{"formula": "SnPbS2 (tin lead sulfide)", "sg": "P4/mmm", "case": "(110) surface, 14.6 Å slab", "xc": "DFT (r2SCAN)", "remark": "doubtful: it includes the strain energy of another functional's geometry", "specific surface energy [J/m2]": 0.2}
{"formula": "In6N5P", "sg": "P3m1", "case": "neutral nitrogen vacancy defect (VN) (site 4 of 5), 36-atom supercell, elemental reference states", "xc": "DFT (r2SCAN)", "E_form [eV]": 1.9}
{"formula": "HgSnCO(11-20) surface", "sg": "R3m", "case": "14.5 Å slab", "xc": "r²SCANh", "theoretical Eg^dir [eV]": 0.818}
{"formula": "In2Ga2SbP3", "sg": "Cmm2", "xc": "DFT-LDA", "formation energy per atom [eV atom⁻¹]": -0.2}
{"formula": "Ag-In compound Ag2In3", "sg": "P-3m1", "case": "(10-10) surface, 12.4 Å slab", "xc": "PW91", "work function φ [eV]": 3.9}
{"formula": "MgAl7", "sg": "R-3m", "xc": "DFT (PBEsol)", "DOS near EF (about ±0.4 eV) [states/eV per atom]": 0.368}
{"formula": "Bi3SbTe6", "sg": "Cm", "case": "2D slab, number of layers: 2", "xc": "r²SCAN+D3(BJ)", "avg. NN distance rNN [Å]": 3.054, "thickness excluding van der Waals radii [Å]": 18.01, "average spacing between neighboring layers [Å]": 10.51}
{"formula": "ordered Sc0.625Al0.375N", "sg": "P-6m2", "case": "carbon on the nitrogen site (CN) (site 1 of 5), 4.17% C substitution", "xc": "DFT (r2SCAN)", "unit-cell parameter a [Å]": 3.600, "unit-cell parameter c [Å]": 17.46, "⟨dNN⟩ (dopant site, 5-fold coordination) [Å]": 2.143, "relative change in volume per atom [%]": 0.463}
{"formula": "InGaAsBi(11-20) surface", "sg": "R3m", "case": "8.9 Å slab", "xc": "PET-OMat-S+D3(BJ) (machine-learned potential)", "specific surface energy [J/m2]": 0.5}
{"formula": "Al6SbP2As3(10-10) surface", "sg": "P31m", "case": "18.1 Å slab", "xc": "LAK", "remark": "doubtful: it includes the strain energy of another functional's geometry", "specific surface energy [J/m2]": 0.9}
{"formula": "cadmium(II) telluride(110) surface", "case": "4.7 Å slab", "xc": "PET-OMat-S (machine-learned potential)", "specific surface energy [J/m2]": 0.2}
{"formula": "ordered Sn0.25Si0.75C", "sg": "P-43m", "xc": "DFT (PBE)", "volume per atom [A^3/atom]": 12}
{"formula": "ordered W0.5Mo0.5Te2", "sg": "P-6m2", "case": "bromine on the tellurium site (BrTe) (next to 3 W), doped at 1 in 16, biaxially strained by +1% in the (0001) plane", "xc": "rev-vdW-DF2", "substitution energy E_sub [eV]": 0.2}
{"formula": "SrAl2Si2 (strontium aluminum silicide)", "sg": "P-3m1", "case": "(11-20) surface, 6.3 Å slab", "xc": "WC", "remark": "doubtful: it includes the strain energy of another functional's geometry", "specific surface energy [J/m2]": 1.0}
{"formula": "titanium monoaluminide", "sg": "P-6m2", "case": "scandium on the titanium site (ScTi), substituted fraction x = 1/18", "xc": "DFT (PBEsol)", "substitution energy E_sub [eV]": 0.3}
{"formula": "ordered Sn0.25Si0.25Ge0.5(11-20) surface", "sg": "P3m1", "case": "4.2 Å layer with hydrogen surface passivation", "xc": "DFT (PBE)", "IP [eV]": 5.4}